LAK on r2SCAN geometries gives a Zn atom (bonded to 5 O; 3.68 Å from the defect) at an O vacancy holding one H (charge +1; as H on metal; the missing O was bonded to 3 In; nearest metals In at 2.0 Å, In at 2.0 Å, In at 2.2 Å, Zn at 3.3 Å and In at 3.6 Å) in a-InZnO (In:Zn = 5:1) (remark: such values missed their lab check; a learned potential made the glass) a C_Q(⁶⁷Zn) of -21.9 MHz. r2SCAN on r2SCAN+rVV10 geometries gives a surface Zn atom (bonded to 4 O; 1.3 Å below the adsorbate-free surface's top heavy atom; Zn-O 1.95 to 2.03 Å) beside the adsorbed product of the step OH* + AcOH → OAc* + H2O on hydroxylated wurtzite ZnO(0001) (5.6 bridging OH/nm²) (coverage 0.92 × 10¹⁴ cm⁻²) (remark: the slab has an unscreened polarization field; the product may have lower forms) an atoms-in-molecules (AIM) charge on Zn in the ground state of 1.28 e and a Bader charge on core-ionised Zn, counting the hole's positive charge of 1.86 e. rev-vdW-DF2 predicts that MoF6 adsorbed on B-precovered Mo(321) with 16.2 B atoms per nm² (simulation cell of 1.11 nm² in the surface plane) (remark: the search may have missed a lower arrangement of the layer) has a minimum adsorbate–surface F–B distance of 1.47 Å, a minimum adsorbate–surface F–Mo distance of 2.18 Å and a longest intra-adsorbate Mo-F bond length of 2.18 Å. r²SCAN predicts that a Cu interstitial in diamond cubic Si (zero net charge, N↑ − N↓ = 1) has a shortest Cu–Si distance around Cu (×4) of 2.42 Å and an interatomic distance r between Cu and its 5th–10th closest Si atoms of 2.73 Å. r²SCAN predicts that a Zn atom (bonded to 4 O; 3.72 Å from the defect) at interstitial H (charge +1; as a hydroxyl; nearest metals In at 2.6 Å, Zn at 2.7 Å, In at 2.8 Å, Zn at 2.9 Å and In at 3.0 Å) in amorphous In-Ga-Zn-O (In:Ga:Zn = 1:2:1) (remark: not checked against measurements; a learned potential made the glass; without the cell's charged background, about 0.2 eV higher per unit of positive charge; with the core hole its sign may differ) has an initial-state ΔBE(Zn 1s) vs. the Zn mean in the defect-free film of 0.25 eV and an initial-state contribution to the Zn 1s binding energy shift, referenced to the same atom with no defect present of 0.03 eV. HSE predicts that F incorporated on the O sublattice next to La incorporated on the Hf sublattice in baddeleyite-type HfO2 (charge +1, spin 1/2, on the O site with 3 Hf at a mean 2.08 Å, about C1 symmetry, nucleus: O with 2 Hf at 2.04 to 2.11 Å, 1 O at 2.09 Å and 1 La at 2.35 Å, with the most spin) has a ¹⁷O Fermi contact term of -57.5 MHz, an anisotropic part b of the ¹⁷O hyperfine interaction (A∥ = a_iso + 2b) of -80.4 MHz, a ¹⁷O nuclear quadrupole coupling e²Qq/h of -8.11 MHz, a η of 0.31, a spin density integrated over the atom's Voronoi cell of 0.484 electrons and a s contribution to the site's PAW-sphere spin magnetisation of 0.010 electrons. r²SCAN predicts that Ag incorporated on the Zr sublattice in monoclinic O2Zr (P21/c, monoclinic) (overall spin moment 1 μB when the defect charge is 0, 0 μB when it is -1) (remark: one charge is never the lowest (negative U); the same atoms are lower as another defect; the host also self-traps holes; such energies were too low in their lab check) has a vertical absorption energy for exciting a valence band electron to the defect at charge 0 of 1.67 eV. r²SCAN gives AsIn (F-43m, cubic) ((111)[11-2] shear loading, all other σ_ij = 0) a relative volume change at 42% shear strain of -6.1 %. HSE06 ΔSCF on r2SCAN+rVV10 geometries gives a Si atom (in H8NSi3; bonded to 3 H and N, and to Cu of the surface) of reacted trisilylamine (split into H8NSi3 (on Cu and O) and H (on Cu)) on bare Cu2O(111) surface (coverage 0.81 × 10¹⁴ cm⁻²) (remark: not checked against measurements; another termination may be more stable; the surface is metastable, as it has a lower form; other products may be lower) a Si 2p3/2 binding energy shift relative to Si bonded to 3 H and N in gas-phase SiH3(NSi2H6) of -0.32 eV. RPBE predicts that an isolated Cu adatom on Pt(111) covered with 0.25 ML of C (remark: the same calculation in r2SCAN+rVV10 missed its lab check on metal adatoms; the added element's arrangement is assumed) has a ΔE_ads from the free atom (negative = exothermic) of -2.561 eV. r2SCAN+rVV10 predicts that SiMe3(NMe2) adsorbed on fluorinated MgO(111), with 13.1 bridging F per nm² (coverage 1.09 per nm², intact) has a smallest interatomic distance between non-bonded adsorbate H and surface Mg atoms of 3.31 Å. transition-state theory on r2SCAN+rVV10 gives the reaction N-H* + Ge(OMe)4 → N-Ge(OMe)3* + MeOH (first ligand exchange) on β-Si3N4(0001) terminated with 6.0 NH2 and 6.0 NH groups per nm² (periodic cell with a 1.50 nm² cross section) (remark: this method missed its lab check on barriers) a log10 of the rate constant (s⁻¹) for reaction from the adsorbed state at 100 °C of 6.5, a log10 of the rate constant (s⁻¹) for reaction from the adsorbed state at 200 °C of 7.9, a log10 of the rate constant (s⁻¹) for reaction from the adsorbed state at 300 °C of 8.8 and a log10 of the rate constant (s⁻¹) for reaction from the adsorbed state at 400 °C of 9.5.